Calculated properties

## monoclinic Na3TaSe3S in Cm
PBEsol results
average high-frequency dielectric constant: 3.808
orientationally averaged refractive index in the long-wavelength limit: 1.951

## tetragonal Hf2N2O in I4/mmm
SevenNet-0+D3(BJ) (machine-learned potential) results
ΔEf: -2.2 eV/atom

## orthorhombic ScVO2Cl2 in Pmm2
HSE12 results
computed bandgap: 3.4 eV

## cubic In3TaS4 in I-43m
r2SCAN results
remark: doubtful
harmonic average of the effective mass of holes over crystal directions: 1.827 m_e

## monoclinic Y2CoGa3 in Cm
HSE06 results
cell volume per atom: 19 A^3/atom

## tetragonal V2Mn in I4/mmm, -1% (110) biaxial strain
LDA results
DOS within ~0.2 eV of EF: 0.466 states/eV per atom
average band velocity magnitude at EF: 5.573 10⁵ m/s
strain energy Es: 2.784 meV atom⁻¹
half-trace of the in-plane stress tensor (compression negative): -4.033 GPa

## trigonal NiCuSb2 in P-3m1, +2% (11-20) biaxial strain
rev-vdW-DF2 results
DOS within ~0.2 eV of EF: 0.415 states/eV per atom
average band velocity magnitude at EF: 6.854 10⁵ m/s
strain energy Es: 6.145 meV atom⁻¹
half-trace of the in-plane stress tensor (compression negative): 2.478 GPa

## tetragonal ZrNbFe2 in P4/mmm
PBEsol results
elastic constant C12: 128.8 GPa
elastic constant C13: 137.8 GPa
elastic constant C33: 285.8 GPa
elastic constant C44: 48.44 GPa
largest on-site spin moment: 0.783 Bohr magnetons
VRH Poisson's ratio: 0.360

## Sn3Pb3Si2 in P3m1, +0.5% biaxial strain in the (0001) plane
SCAN results
DOS within ~0.2 eV of EF: 0.195 states/eV per atom

## monoclinic LiTl4Br3I2 in C2/m
rev-vdW-DF2 results
harmonic average of the effective mass of holes over crystal directions: 0.562 m_e

## tetragonal ScAuGaAl4 in P4/mmm
HSE06 results
cell volume per atom: 18 A^3/atom

## trigonal HfSn4S6Se4 in P3m1, -1.5% (0001) biaxial strain
r²SCAN+D3(BJ)-ATM results
strain energy Es: 5.373 meV atom⁻¹
half-trace of the in-plane stress tensor (compression negative): -2.424 GPa